DFT results

Zr6MnSb2 (P-62m); DFT-r2SCAN; formation energy -0.55 eV/atom
Rb2EuBr5 (Pnma, No. 62); r2SCAN+rVV10; formation energy -1.98 eV/atom
SrLaAg10 (Pmmm); DFT-r2SCAN; formation energy -0.17 eV/atom
TbYNBr3 (C2/m, No. 12); r2SCAN+rVV10; formation energy -2.13 eV/atom
AuSb3S (P21/m, No. 11); r2SCAN+rVV10; formation energy -0.03 eV/atom
SrCa2Zn2Ga2 (R-3m, No. 166); DFT-r2SCAN; formation energy -0.42 eV/atom
ZnC2O4N4H6 (Pc); r2SCAN+rVV10; formation energy -0.69 eV/atom
Tl2Pb2Te3 (C2/m, No. 12); r2SCAN+rVV10; formation energy -0.37 eV/atom
Mg4Sn3 (Immm, No. 71); DFT-r2SCAN; formation energy -0.09 eV/atom
Nb2CrMn5B2 (P4/mbm, No. 127); DFT-r2SCAN; formation energy -0.21 eV/atom
SrZn4 (I4/mmm, No. 139); DFT-r2SCAN; formation energy -0.24 eV/atom
C6H13Cl2NO (P-1, No. 2); r2SCAN+rVV10; formation energy -0.30 eV/atom
TlNp2F8 (C2/m, No. 12); DFT-r2SCAN; formation energy -3.72 eV/atom
Zr4NiSi4 (C2/m, No. 12); DFT-r2SCAN; formation energy -0.96 eV/atom
Hf2Ti (Pnma, No. 62); DFT-r2SCAN; formation energy 0.02 eV/atom
V2Fe3Si (P63/mmc, No. 194); DFT-r2SCAN; formation energy -0.23 eV/atom
Nb3TeS (P21/m, No. 11); DFT-r2SCAN; formation energy -0.59 eV/atom
Ti5Ta2Al2 (C2/m, No. 12); DFT-r2SCAN; formation energy -0.17 eV/atom
ScRuPtAl (Pmmm, No. 47); DFT-r2SCAN; formation energy -1.03 eV/atom
Mg2In3VS8 (R-3m, No. 166); DFT-r2SCAN; formation energy -1.09 eV/atom
sodium dineptunate (P21/c, No. 14); r2SCAN+U; formation energy -2.76 eV/atom [experiment: Na2Np2O7 (phase not stated): formation enthalpy = -2894 kJ/mol (298.15 K)]
Mg4Mn5Te3O18 (C2/c, No. 15); r2SCAN+U; formation energy -2.04 eV/atom
Au3SnBi2 (Cmcm); r2SCAN+rVV10; formation energy -0.05 eV/atom
Y4Si3S12 (P21/c, No. 14); DFT-r2SCAN; formation energy -1.63 eV/atom